Simulation summary

crystal & case & functional & remark & result \\
\hline
am-SiO$_{2}$ with a surface concentration of 4.1 Si-CH$_{3}$ moieties per nm² & F atom (in a molecule with no bond to the surface; bonded to C; one of 3 alike) of intact adsorbed CF3COOH, coverage 0.69 per nm² & r2SCAN on r2SCAN+rVV10 geometries & one small patch, and a learned potential made the glass & net Bader charge of the fluorine atom in the ground state -0.67 e; Bader atomic charge q(F) in the core-hole final state, hole charge counted 0.07 e; Bader electrons gained by the adsorbate upon core-hole creation (overestimates the charge transfer) 0.06 \\
bare Ru(0001) slab & F atom (bonded to 3 Ru of the surface; one of 2 alike) of reacted F2 (split into 2 × F (on Ru)), coverage 0.99 per nm² & r2SCAN on r2SCAN+rVV10 geometries & other products may be lower & net Bader charge of the fluorine atom in the ground state -0.66 e; Bader atomic charge q(F) in the core-hole final state, hole charge counted -0.05 e; Bader electrons gained by the adsorbate upon core-hole creation (overestimates the charge transfer) 0.40 \\
fluorine-terminated alpha-Al$_{2}$O$_{3}$(0001) with 15.3 bridging fluorine atoms per square nanometer & surface F atom (bonded to 2 Al; level with the surface's top heavy atom; one of 21 alike) & r2SCAN on r2SCAN+rVV10 geometries & - & net Bader charge of the fluorine atom in the ground state -0.86 e; Bader atomic charge q(F) in the core-hole final state, hole charge counted -0.03 e \\